HSE06 ΔSCF run on a-HfO2/a-InGa3Zn2O8 stack, O atom (bonded to 1 Zn at 2.14 Å, 2 Hf at 2.17 to 2.33 Å and 1 In at 2.25 Å; 0.7 Å into the amorphous InGa3Zn2O8 from the interface) in a stack (remark: atoms' shifts narrowly missed their lab check; one small model of the interface) finished: core-level O 1s binding-energy shift (relative to the mean line inside the amorphous InGa3Zn2O8) = -0.99 eV
RPBE run on HfSi2 (Cmcm), Si on Hf's site paired with one Hf vacancy (remark: the same calculation in r2SCAN missed its lab check on diffusion in compounds) finished: effective formation energy (stoichiometric crystal at 300 °C) = 2.01 eV
HSE06 on r2SCAN geometries run on amorphous In-Ga-Zn-O (In:Ga:Zn = 1:1:2), O atom (bonded to 3 In and 1 Zn at 2.01 to 2.27 Å), defect-free, quenched sample 3 (remark: such values missed their lab check; a learned potential made the glass) finished: quadrupole coupling C_Q of ¹⁷O = -1.82 MHz
HSE06 on r2SCAN geometries run on low-density a-InGaZnO4 (ρ = 5.24 g/cm³), O atom (neighbours Ga at 1.84 Å (which has 4 O), Zn at 1.92 Å (4 O), In at 2.33 Å (4 O); 3.23 Å from the defect) at an O vacancy (charge +1; the missing O was bonded to 1 In, 1 Ga and 2 Zn; nearest metals In at 1.9 Å, Zn at 2.3 Å, Zn at 2.4 Å, Ga at 2.7 Å and Zn at 3.6 Å) (remark: a learned potential made the glass; this form is never the stable one in HSE06) finished: net s spin on the atom (in its PAW sphere) = 0.007 electrons, net p spin on the atom (in its PAW sphere) = 0.063 electrons
r2SCAN meta-GGA run on zinc selenide (F-43m), scandium on a zinc site at a coherent twin boundary (CTB) on (111), a rotation twin, charge +1 finished: Bader charge of Sc (on the site nearest the fault plane) = 1.78 e, distance from Sc to its nearest atom (on the site nearest the fault plane) = 2.564 Å, Bader charge of Sc (far from the fault) = 1.78 e, distance from Sc to its nearest atom (far from the fault) = 2.563 Å
rev-vdW-DF2 run on reaction 1/4 [CuCl]4(g) + 1/2 N2H4(g) → Cu(s) + 1/2 NHNH(g) + HCl(g) (remark: this method missed its lab check, putting depositions too far uphill) finished: electronic reaction energy = 0.54 eV, reaction free energy with each gas at 1 bar (200 °C) = -0.02 eV, reaction free energy with each gas at 1 bar (300 °C) = -0.10 eV, reaction free energy with each gas at 1 bar (400 °C) = -0.19 eV
HSE06 hybrid DFT run on monoclinic (P21/c) Hf0.5Zr0.5O2 with La on 3.12% and Sc on 3.12% of cation sites and compensating vacancies on 1.56% of O sites, stress-free, one quasi-random Hf15Zr15LaScO63 cell (remark: not checked against measurements) finished: shortest edge of the pseudocubic cell = 5.151 Å, middle edge of the pseudocubic cell = 5.199 Å, longest edge of the pseudocubic cell = 5.323 Å
harmonic transition-state theory on rev-vdW-DF2 run on surface reaction CH3N(C)CH2CN(CH)CH3_ads → CH3N(C)CH2CNCH3_ads + CH_ads over Ni(111) (remark: this method missed its lab check on barriers) finished: log10 of the forward rate constant in s⁻¹ (200 °C) = 8.1, log10 of the forward rate constant in s⁻¹ (300 °C) = 8.9, log10 of the forward rate constant in s⁻¹ (400 °C) = 9.5, log10 of the backward rate constant in s⁻¹ (300 °C, per site at unit coverages) = 1.2
r2SCAN molecular dynamics run on α-cristobalite SiO2(101) surface with 4.9 Cl atoms per nm², recoil ejection of O from the surface, kick along the outward normal to the O atom, which has 2 O-Si bonds to the surface and lies 1.87 Å below the highest atom, 1.63 nm² cell at 0 K, one trajectory after a recoil of 11.28 eV finished: rise of the O (at 4.75 fs) = 0.54 Å, rise of the O (at 10.37 fs) = 1.06 Å, rise of the O (at 18.59 fs) = 1.58 Å, rise of the O (at 28.8 fs) = 2.01 Å, rise of the O (at 45.35 fs) = 2.52 Å, rise of the O (at 66.35 fs) = 3.02 Å
r2SCAN with HSE06 band edges run on ordered Hf0.5Zr0.5O2 (P-1), B_i, an ordered alloy, in the growth that favours it most, with chemical potentials relative to the elements of -0.18 eV for B (remark: a lower state may be missing; not checked against measurements) finished: formation energy with Fermi level at valence band top (charge +3) = -8.02 eV, formation energy with Fermi level at valence band top (charge +2) = -4.00 eV, formation energy with Fermi level at valence band top (charge +1) = -0.50 eV, formation energy with Fermi level at valence band top (charge 0) = 4.15 eV, formation energy with Fermi level at valence band top (charge -1) = 8.90 eV, formation energy with Fermi level in mid gap = 0.05 eV
HSE06 hybrid DFT run on H_ad on free-standing ML h-BN (remark: the conduction band edge is a weakly bound state; such values missed their lab check) finished: transition level below conduction band (+1/0) = 3.14 eV, transition level below conduction band (0/-1) = 2.69 eV
ωB97X-D3(BJ) run on gaseous IrCp(C2Me2)(CO), name: (2-butyne)(carbonyl)(cyclopentadienyl)iridium finished: zero-point energy = 4.924 eV
r2SCAN+rVV10//rev-vdW-DF2 run on *MoO2Cl2 → *MoOCl2 + *O on Mo(110) predosed with oxygen to 6.2 atoms nm⁻², 1.12 nm² cell (remark: the same calculation in rev-vdW-DF2 missed its lab check on clean surfaces' barriers; the layer rearranges into a higher form than its reference, and a lower one may exist) finished: energy of the transition state relative to the gas-phase reactant = -3.72 eV, energy of the transition state less that on the clean surface, both relative to the gas = 1.49 eV
r2SCAN ΔSCF on r2SCAN+rVV10 geometries run on bare NiSi(010), in the setting Pnma, whose b is the shortest axis, C atom (bonded to 3 H and Zn) of intact adsorbed ZnMe2, coverage 0.89 per nm² (remark: its lab check passed, but had no case like this; the thin slab distorts; the surface is metastable, as it has a lower form; at best metastable, as a reacted form is lower) finished: core-level C 1s binding energy (from the Fermi level, calibrated to one measured line) = 282.70 eV
r2SCAN with spin–orbit coupling + Boltzmann transport run on Pd5AgP (P4/mmm) (remark: the same calculation in r2SCAN missed its lab check) finished: phonon-limited resistivity at 295 K (along a) = 9.37 μΩ cm, phonon-limited resistivity at 295 K (along c) = 11.1 μΩ cm, phonon-limited resistivity at 295 K (averaged over directions) = 9.89 μΩ cm
PBEsol (partly with r2SCAN force constants) + T-matrix and Boltzmann transport run on 4H-silicon carbide, W_Si, 4H polytype, quasi-cubic (k) Si site, neutral, 2 unpaired electrons, 1e20 defects/cm³, averaged over directions (remark: the same calculation in r2SCAN missed its lab check; leaves out scattering by the defect's spin or reorientation; from a small supercell, whose images affect the defect strongly) finished: lattice thermal conductivity at 300 K (free paths limited by boundaries to 20 nm) = 25.0 W/(m K), lattice thermal conductivity at 300 K (free paths limited by boundaries to 100 nm) = 52.4 W/(m K), lattice thermal conductivity at 300 K (free paths limited by boundaries to 1000 nm) = 79.1 W/(m K)
ωB97M-V/SMD//B3LYP-D4 run on aqueous cleavage of the Hf-O bond of Hf(OH)3-OAl(OH)2(H2O) (a cluster model of doped or mixed HfO2) by H2O2 (keeping its O-O bond), 3 further explicit waters, etchant at 1 mol/L, a path on which the metal first binds the new group (remark: this method missed its lab check; includes the metal's uptake of water; the metal may hold too few waters; forms with a further bridge, which can be much lower, were left out) finished: electronic energy of the reactant complex relative to the separated reactants = -146.4 kJ/mol, electronic energy of the first transition state relative to the separated reactants (Hf-O forms) = -103.7 kJ/mol, electronic energy of the first intermediate relative to the separated reactants (with the bond whole and a new group other than water on the metal) = -132.3 kJ/mol, electronic energy of the second transition state relative to the separated reactants (H transfer) = -112.1 kJ/mol, electronic energy of the second intermediate relative to the separated reactants (with the bond whole and a new group other than water on the metal) = -170.7 kJ/mol, electronic energy of the third transition state relative to the separated reactants (Hf-O forms and 3 H transfers) = -121.3 kJ/mol
rev-vdW-DF2 run on SiH3Cl adsorbed on bare Ru(0001), coverage 0.99 per nm², reacted: split into SiCl (on Ru) and 3 × H (on Ru), 3 Si-H bonds opened finished: shortest bond from adsorbate Si to surface Ru = 2.35 Å
PBE0-D4//rev-vdW-DF2 run on solid Al2I6, molecular crystal, space group P21/c, 2 formula units per primitive cell (remark: the same calculation in rev-vdW-DF2 missed its lab check on differences between like compounds; melting and decomposition are ignored; a very soft mode may overstate the entropy and pressure) finished: log10 of the vapor pressure in Pa (25 °C) = -7.4, log10 of the vapor pressure in Pa (125 °C) = -1.6, log10 of the vapor pressure in Pa (175 °C) = 0.4, log10 of the vapor pressure in Pa (225 °C) = 1.9, sublimation temperature at a vapor pressure of 1 Torr = 506 K
transition-state theory on r2SCAN+rVV10 run on H/O/TiN(111) with a full O layer on the next-layer N sites and an H:O ratio of 1:3, H sitting on O, reaction OH* + EtOH → OEt* + H2O (EtOH = ethanol), 0.93 nm² cell, gas at 10 Pa (remark: this method missed its lab check on sticking probabilities) finished: Arrhenius activation energy of the reaction from the adsorbed state (250 °C) = 2.26 eV, log10 of the prefactor of the reaction from the adsorbed state in s⁻¹ (250 °C) = 12.2, log10 of the rate constant of the reaction from the adsorbed state in s⁻¹ (250 °C) = -9.5, log10 of the reverse rate constant in s⁻¹ (250 °C) = -11.2, log10 of the reaction probability per collision (250 °C) = -19.5
HSE06 hybrid DFT run on a Si dangling bond (backed by two Ge and one Si) near the interface of HfO2/SiO2 on Si0.75Ge0.25(001) strained to Si, 0.6 Å into the Si0.75Ge0.25 from interface 4, the lower (001) face of Si0.75Ge0.25 against SiO2, total charge 0, reaction: Si-H → bare Si + H in a nearby bond (remark: one path at one site in one model; this method missed its lab check) finished: forward barrier = 2.56 eV, reverse barrier = 0.84 eV, reaction energy (final less initial state) = 1.72 eV
r2SCAN+rVV10 run on rutile TiO2, (100) film at +2% biaxial strain, space group Pnn2 (remark: not checked against measurements) finished: strain energy relative to the stress-free cell = 26.3 meV per formula unit, mean in-plane stress (positive if tensile) = 6.4 GPa
HSE06 at r2SCAN's lattice run on β-Si3N4 (P63/m), C on Si's site next to a vacancy of N, charge -2, C1 symmetry, atom: the defect's C, with 2 N and 1 Si as neighbours (remark: further local modes may be missing) finished: single-atom (Einstein) wavenumber (stiffest axis, with all other atoms held) = 891 cm-1
r2SCAN-D4//ωB97X-D3(BJ) run on electron-impact ion-pair formation from gas-phase HfCl3(NH3) producing HfCl3⁻ and NH3⁺ (remark: not checked against measurements) finished: thermochemical threshold energy at 0 K = 9.84 eV